First-principles data

Mn5Ir4 (space group #139) / vdW-DF-cx (remark: not the ground state; doubtful) / net moment 0.8 μB per atom
Zn2Ni12CuAg (space group #65), -2.25% biaxial strain in the (001) plane, other dimensions held / PBEsol / net moment 0.3 μB per atom
CrPd4Au3 (space group #139) / PBEsol / net moment 0.4 μB per atom
YTiF6 (space group #225) / PBEsol+SOC / net moment 0.1 μB per atom
Pd3Ni13 (space group P-6m2), at 10 GPa / HSE06 / net moment 0.8 μB per atom
Pt3Ir2Co5 (space group #156), +0.75% biaxial strain in the (0001) plane / PBEsol / net moment 1.0 μB per atom
CoRhNi10 (space group #139), +2.25% shear strain between [001] and [110] / mBEEF / net moment 0.9 μB per atom
CsCl-type cobalt monosilicide, +1.6% uniaxial strain along [001] / PBEsol / net moment 0.2 μB per atom
FeCo2Ga (space group #123) / OFR2 / net moment 1.2 μB per atom [lab value: FeCo2Ga (Heusler): saturation moment per atom 1.26 μB]
NpOI (space group #129) / r²SCAN+SOC / net moment 1.3 μB per atom
TiMnO4 (space group P21/c), +2% biaxial strain in the (001) plane / BEEF-vdW / net moment 0.0 μB per atom
Ta3FePt (space group #67) / r2SCAN / net moment 0.4 μB per atom
Cr3FeAl4 (space group #123) / r²SCAN+rVV10 (remark: not the ground state) / net moment 1.3 μB per atom
NbRuCoGa (space group F-43m) / LDA / net moment 0.2 μB per atom
Mo2NbTe6 (space group #12), on the lattice of Mo2VTe6 / TM / net moment 0.0 μB per atom
cubic perovskite TlNiF3 (space group #221), +2% biaxial strain in the (110) plane, other dimensions held / Hartree-Fock / net moment 0.0 μB per atom [lab value: unstrained TlNiF3 (6H, P63/mmc): saturation moment per atom 0.084 μB (77 K)]